First-principles data

ordered Hf0.5Zr0.5O2 in Pc, hafnium vacancy paired with hafnium-site tungsten (VHf–WHf), polar orthorhombic phase, Hf and Zr in alternate (001) planes, charge -3, spin 1/2, about C1 symmetry | PBEsol on HSE06 geometries | net spin on all the Hf atoms 0.01 electrons | net spin on all the O atoms 0.26 electrons | net spin on all the W atoms 0.66 electrons | net spin on all the Zr atoms 0.08 electrons
alpha-quartz SiO2, silicon-site tin paired with silicon-site hafnium (SnSi–HfSi), charge -1, spin 1/2, about C1 symmetry | PBEsol on HSE06 geometries (remark: a lower, rearranged state exists) | net spin on all the Hf atoms 0.00 electrons | net spin on all the O atoms 0.56 electrons | net spin on all the Si atoms 0.02 electrons | net spin on all the Sn atoms 0.42 electrons